DFT (PBEsol) gives scandium aluminate [#161] a hole mass (harmonic mean over directions) of 1.061 m_e.

DFT (PBEsol) predicts that delafossite LuAgO2 [#166] (remark: doubtful) has a hole mass (harmonic mean over directions) of 0.698 m_e.

DFT (PBEsol) gives Pb2TiSnO6 [Pmm2] (+1% biaxial strain in the (100) plane) (remark: doubtful) a hole mass (harmonic mean over directions) of 0.594 m_e.

r2SCAN meta-GGA predicts that ordered Zr0.75Ti0.25Se2 [#38] has a hole mass (harmonic mean over directions) of 0.317 m_e.

revTPSS gives Sc3GaO6 [#146] (-3% biaxial strain in the (11-20) plane) (remark: doubtful) a hole mass (harmonic mean over directions) of 1.233 m_e.

GLLB-SC predicts that LiBeAs [#129] (+1% uniaxial strain along [100]) has a hole mass (harmonic mean over directions) of 0.319 m_e.

DFT (PBE) predicts that ordered AlAs0.25Sb0.75 [#8] (+0.75% biaxial strain in the (010) plane) has a hole mass (harmonic mean over directions) of 0.167 m_e, an energy relative to the unstrained cell of 1.145 meV/atom and a mean in-plane stress, positive in tension of 0.838 GPa.

mBJ predicts that α-bismuth triborate [#5] (remark: doubtful) has a hole mass (harmonic mean over directions) of 1.605 m_e.

RPBE gives hafnium silicate [#3] (+3% shear strain between [001] and [010]) (remark: doubtful) a hole mass (harmonic mean over directions) of 2.291 m_e.

PBE+D3(BJ) predicts that Cs2SiSe3 [#12] has a hole mass (harmonic mean over directions) of 1.461 m_e.

DFT (PBEsol) predicts that YSc2InN4 [I-4m2] has a hole mass (harmonic mean over directions) of 0.392 m_e, a shear modulus (Hill average) of 125.8 GPa, a Young's modulus (Hill average) of 308.5 GPa, an elastic constant C11 of 338.8 GPa and an elastic constant C12 of 109.3 GPa.

DFT (PBEsol) gives bismuth disulfide [#12] (-1.6% uniaxial strain along [100]) a hole mass (harmonic mean over directions) of 0.296 m_e, an energy relative to the unstrained cell of 1.649 meV/atom and a uniaxial stress, positive in tension of -1.377 GPa.

DFT (PBE) predicts that CsCdF2I [#47] (+0.5% biaxial strain in the (001) plane) has a hole mass (harmonic mean over directions) of 0.740 m_e, an energy relative to the unstrained cell of 0.167 meV/atom and a mean in-plane stress, positive in tension of 0.300 GPa.

GLLB-SC gives ordered LiTa0.5Nb0.5O3 [#146] (-2% biaxial strain in the (0001) plane) a hole mass (harmonic mean over directions) of 2.176 m_e.

DFT (PBEsol) predicts that ordered Sc0.25In0.25Al0.5N [#123] (remark: doubtful) has a hole mass (harmonic mean over directions) of 0.498 m_e.

PBE+D3(BJ) predicts that W4S5Te3 [Pm] (at 1 GPa) (remark: doubtful: the gap is so narrow that the bands may be inverted) has a hole mass (harmonic mean over directions) of 1.240 m_e.

DFT (PBE) predicts that ordered In0.5GaAl0.5O3 [#8] (-3% uniaxial strain along [100], other dimensions held) has a hole mass (harmonic mean over directions) of 2.696 m_e, an energy relative to the unstrained cell of 6.913 meV/atom and a uniaxial stress, positive in tension of -6.070 GPa.

DFT (PBEsol) predicts that GaTaC2 [#186] (on the lattice of GaVC2) (remark: doubtful: the gap is so narrow that the bands may be inverted) has a hole mass (harmonic mean over directions) of 0.846 m_e.

DFT-LDA predicts that ZrSiC2 [R3m] has a hole mass (harmonic mean over directions) of 0.737 m_e.

DFT (PBE) predicts that SnSi2O6 [C2] (+0.8% biaxial strain in the (001) plane) has a hole mass (harmonic mean over directions) of 2.825 m_e.

WC gives ordered In0.5Ga0.5As0.5P0.5 [#8] (-3% biaxial strain in the (010) plane, other dimensions held) a hole mass (harmonic mean over directions) of 0.112 m_e, an energy relative to the unstrained cell of 23.28 meV/atom and a mean in-plane stress, positive in tension of -5.406 GPa.

DFT (PBEsol) gives ordered Hf0.25Zr0.5Ti0.25S2 [#115] a hole mass (harmonic mean over directions) of 0.273 m_e.

DFT-LDA predicts that ZnSnO2 [#99] (remark: doubtful) has a hole mass (harmonic mean over directions) of 1.074 m_e.

r2SCAN meta-GGA predicts that ordered Zr0.75Hf0.25O2 [#38] (remark: doubtful) has a hole mass (harmonic mean over directions) of 1.554 m_e.

DFT (PBEsol) predicts that cubic MgPb2TeO6 (+1.5% biaxial strain in the (001) plane) (remark: doubtful) has a hole mass (harmonic mean over directions) of 1.479 m_e.

PBE+D3 predicts that ordered Mg0.5Zn0.5Br2 [#65] has a hole mass (harmonic mean over directions) of 1.186 m_e.

GLLB-SC predicts that ordered Cd0.25Zn0.75Se [#8] (at 12 GPa) has a hole mass (harmonic mean over directions) of 0.361 m_e.

rev-vdW-DF2 predicts that ordered W0.75Mo0.25S0.5Se1.5 [#156] (-2.4% uniaxial strain along [11-20]) has a hole mass (harmonic mean over directions) of 1.085 m_e.

rVV10 predicts that PbSrZrSnO6 [#216] (remark: doubtful) has a hole mass (harmonic mean over directions) of 1.494 m_e.

DFT (PBEsol) gives AgNbO3 [Pm-3m] a hole mass (harmonic mean over directions) of 1.562 m_e.

PBE+D3(BJ) predicts that vanadium(V) oxyfluoride [#14] (+1.5% biaxial strain in the (010) plane) has a hole mass (harmonic mean over directions) of 6.438 m_e, an energy relative to the unstrained cell of 0.089 meV/atom and a mean in-plane stress, positive in tension of 0.549 GPa.

DFT (PBEsol) predicts that ordered W0.5Mo0.5O3 [#103] (-1.5% uniaxial strain along [001]) (remark: doubtful) has a hole mass (harmonic mean over directions) of 1.779 m_e.